crystal  theory  length of the newly formed Pt–Br bond in the first product [Å]  Pt–Br Mayer bond order in the first product (new bond)  Hirshfeld charge of Pt in the first product [e]  new H–C bond length in the second product [Å]  Mayer bond index for the H-C bond formed in the second product
gas-phase protolysis Pt(CH3)3Cp + HBr → Pt(CH3)3Br + CpH  ωB97X-D3(BJ)  2.46  0.74  0.49  1.11  0.92